- free-standing (111) slab of polar orthorhombic (Pca21) Hf<sub>0.5</sub>Zr<sub>0.5</sub>O<sub>2</sub> with 5 cation layers, polar axis c, Hf and Zr in alternate planes, with 1 HF taken up on each face per 45 Å² cell: r2SCAN on r2SCAN+rVV10 geometries (remark: not checked against measurements; sensitive to the arrangement of H) vacuum level at the polarization's positive face minus that at its negative face -1.51 eV